First-principles data

compound  space group  theory  result
TlCoFeF6  P-1  r2SCAN+U shifted to the HSE06 gap  zero-frequency electronic refractive index 1.63; high-frequency dielectric constant ε∞ 2.66; refractive index at 589 nm 1.67; double refraction at long wavelengths 0.014; birefringence Δn at 589 nm 0.019; Abbe value 21
ScNi3Al2  P6/mmm  r2SCAN meta-GGA  unscreened Drude ħω_p 5.29 eV; smallest principal Drude plasma energy ħω_p 3.58 eV; lowest plasmon energy ħω_pl 17.17 eV; negative of the ratio of the real to the imaginary part of the permittivity at 633 nm 0.42; solar absorptance of an opaque sample 38 %; T_vis of a 10 nm film 35 %
CaFeO2Br  C2/m  r2SCAN+U  total magnetic moment per atom 0.0 μ_B/atom
Sr4TaVO8  Cmmm  r2SCAN+U shifted to the HSE06 gap  absorption threshold for vertical transitions at α = 1 μm⁻¹ 3.91 eV; theoretical absorption threshold measured from the band-gap energy 1.24 eV; absorption threshold for vertical transitions at α = 10 μm⁻¹ 4.24 eV; direct contribution to the absorption coefficient at 589 nm 0.00 per μm; ideal solar cell efficiency for a 0.5 μm thick absorber with direct absorption only 1.3 %